Nb4MoCN4 (R3m); HSE06; calculated bandgap 0.00 eV
Y2Ni2BiSb (R3m); r²SCAN; calculated bandgap 0.33 eV
rhombohedral gallium oxide (R3̄); HSEsol; calculated bandgap 4.44 eV; vs expt.: Ga2O3 (β, C2/m): band gap 4.6 eV
monoclinic Cd3 O8 Sc2 Sn1 (Cm); WC; calculated bandgap 1.05 eV
trigonal B1 N2 Sc1 (P3m1); GW (G0W0 from PBEsol); calculated bandgap 3.40 eV
monoclinic ordered Zn₀.₂₅Cd₀.₇₅S (Cm), P1 chemical order, 46% hetero-pairs; HSE06; calculated bandgap 2.41 eV
orthorhombic Hf3 Nb1 O8 (Cmmm); PBEsol; calculated bandgap 0.00 eV
trigonal Hf1 O6 Zr2 (P3̄m1); WC; calculated bandgap 3.33 eV
orthorhombic As2 Ta1 W1 (Pmm2), uniaxial [001] strain of -1.5%, laterally clamped; LDA; calculated bandgap 0.00 eV
rhombohedral Lu1 O3 Y1 (R32); r²SCAN; calculated bandgap 4.84 eV
Ta2InC (P63/mmc); PW91; calculated bandgap 0.00 eV
rhombohedral Mo1 S1 Te1 (R3m), uniaxial [11̄00] strain of +2%, laterally clamped; r2SCAN+D3(BJ); calculated bandgap 0.55 eV